Simulation summary

We ran LDA on AsP3O4F4 (space group P1) (remark: doubtful: it includes the strain energy of another functional's geometry) and found that its formation energy from the elements is -1.94 eV per atom.